Formula; Symmetry; Case; Method; Remark; Isotropic ²⁷Al hyperfine coupling a [MHz]; Axial ²⁷Al hyperfine coupling b (A∥ = a + 2b) [MHz]
wurtzite AlN; P6₃mc, #186; Ge substitutional on Al complexed with a S substitutional on N (GeAl–SN), charge +1, spin 1/2, about Cs symmetry, nucleus: Al with 4 N at 1.88 to 1.90 Å, 4.92 Å from the atom with the most spin, mean of 2 alike; HSE; "this charge is never the stable one; the isotropic part lacks core polarization"; 16.4; 1.00
alpha-Al₂O₃; -; Ge substitutional on Al complexed with a Hf substitutional on Al (GeAl–HfAl), charge +1, spin 1/2, about C3 symmetry, nucleus: Al with 6 O at 1.83 to 1.98 Å, 3.4 Å from the atom with the most spin, mean of 3 alike; PBEsol on HSE06 geometries; "this charge is never the stable one; the isotropic part lacks core polarization"; 6.50; 0.72